First-principles data

crystal & space group & case & method & remark & result \\
\hline
WMo$_2$VS$_8$ & Pmm2 & arsenic at the sulfur position (next to 1 Mo and 2 W), 6.25% As & r²SCAN+rVV10 & doubtful & DOS within ~0.4 eV of E$_F$ 0.354 states/eV per atom \\
W$_4$Ge$_3$Si$_5$ & Pm & neutral silicon on the tungsten site (site 1 of 4), 24-atom cell & GGA-PBEsol & - & DOS within ~0.4 eV of E$_F$ 0.297 states/eV per atom \\
AuAg$_9$InSn & P4mm & - & rSCAN & - & DOS within ~0.4 eV of E$_F$ 0.279 states/eV per atom \\
YNi5 & P6/mmm & - & r2SCAN meta-GGA & - & DOS within ~0.4 eV of E$_F$ 0.856 states/eV per atom; spin polarization near E$_F$ -48.95 %; largest local magnetic moment (spin contribution) 0.445 μB \\